Ca-Ag-Ga compound Ca4Ag2Ga [R-3m]
functional: HSE06
remark: doubtful: it includes the strain energy of another functional's geometry
enthalpy of formation: -0.25 eV atom⁻¹

Rh-Co compound RhCo4 [R-3m], (10-11) surface plane, d_slab = 6.6 Å
functional: PET-OMat-S (machine-learned potential)
surface energy γ: 2.36 J m⁻²

K2TaSnO6 [Fm-3m], neutral O vacancy, 30-atom cell
functional: PBEsol
average outward displacement of the defect's nearest neighbors: 0.233 Å
maximum host-atom displacement Δr_max: 0.252 Å

Pd-Au-Sn compound Pd8AuSn6 [R-3], Pt substitutional on Pd (12-fold site), 1-in-16 replacement
functional: HSE06
average DOS within approximately ±0.4 eV of the Fermi level: 0.322 states/eV per atom

calcium silver silicide (Ca2AgSi3) [Fmmm], Pd substitutional on Ag, 1-in-4 replacement
functional: rev-vdW-DF2
average DOS within approximately ±0.4 eV of the Fermi level: 0.250 states/eV per atom

La-Sc-Ag compound La2ScAg [P4mm], (110) surface plane, d_slab = 20.1 Å
functional: HSE06
E_vac − EF: 2.93 eV

Cd2Hg2STe3(11-20) surface [R3m], d_slab = 9.0 Å
functional: PBEsol+D3(BJ)
ionization potential (IP): 5.21 eV

InGa4AsSb4 [R3m], (11-20) surface, 4.3 Å film
functional: BEEF-vdW
ionization potential (IP): 5.12 eV

Pb2CdS3 [Cmcm]
functional: HSE06
volume: 24.7 Å³/atom

ruthenium thallium fluoride (RuTlF6) [R-3]
functional: PBEsol+SOC
maximum atom-resolved spin moment: 2.038 μB
magnitude of the largest atomic orbital magnetic moment: 0.037 μB

Sc2O2ClBr [Pmm2], sheet, 2 layers
functional: HSE06+D3
mean NN distance: 2.245 Å
out-of-plane distance between the outermost atoms: 14.35 Å
average interlayer spacing: 8.691 Å

MgMn2P2O8F2 [P1], neutral vacant F site (next to 1 Mg and 1 Mn), 30 atoms per supercell
functional: EV93
cell spin magnetic moment: 17 μB
maximum atom-resolved spin moment: 4.451 μB

SrPd2Sb2 [P4/nmm], (100) surface, 11.6 Å film
functional: PET-MAD-S 1.6 (machine-learned potential)
surface energy γ: 0.71 J m⁻²

Mg-La-Co-Al compound MgLaCoAl2 [P4/mmm], neutral vacant Al site, 30-atom cell, chemical potentials of the pure elements
functional: PET-MAD-S 1.6 (machine-learned potential)
E_f: 2.22 eV

Ti-Cu compound Ti5Cu3 [P4/mmm], neutral Ti on the Cu site (site 2 of 2), supercell of 32 atoms, under copper-rich conditions
functional: PET-OMat-S (machine-learned potential)
E_f: 0.89 eV

ZrSn3S7Se [Pm], sheet, 1 layer
functional: rVV10
cleavage energy: 0.35 J m⁻²

sodium bismuth hafnium oxide (NaBiHf2O6) [R3], neutral vacant O site (2-fold site), 40-atom cell, chemical potentials of the pure elements
functional: r²SCAN+rVV10
E_f: 5.55 eV

PbFCl-type GdOCl
functional: MS1
maximum atom-resolved spin moment: 6.822 μB

hafnium nickel silicide (Hf3Ni2Si4) [C2/m]
functional: HSE06
average DOS within approximately ±0.4 eV of the Fermi level: 0.263 states/eV per atom

Ba3SrNb2O9 [P-3m1], H substituting for O (6-fold site), 1 in 18
functional: mBEEF
maximum atom-resolved spin moment: 0.200 μB

BaCrO4 [Cmcm], (001) surface, 11.9 Å film
functional: LDA+U
CBM depth below vacuum: 4.25 eV

SrCa4Au2 [P21/m]
functional: AM05
average DOS within approximately ±0.4 eV of the Fermi level: 0.810 states/eV per atom

titanium tungsten niobium oxide (TiW2NbO8) [Imm2]
functional: HSE06
remark: doubtful: it includes the strain energy of another functional's geometry
enthalpy of formation: -2.33 eV atom⁻¹

Sr2Cu [C2/m], (010) surface, 8.6 Å film
functional: vdW-DF3-opt2
average DOS within approximately ±0.2 eV of the Fermi level: 0.956 states/eV per atom